Within PBEsol, trigonal CdCuO2 in P3m1 is found to have a lattice parameter a of 3.341 Å, a c lattice constant of 11.18 Å, a ρ of 6.388 g/cm3, a nearest-neighbor distance averaged over all atoms of 2.022 Å, a shortest O nearest-neighbour distance of 1.910 Å and a longest O–X distance (X = first-shell neighbor) of 2.198 Å. orthorhombic Cr3Hf2ZrN6 in Amm2 was studied in PET-OMat-S (machine-learned potential), where its bulk elastic modulus equals 217 GPa.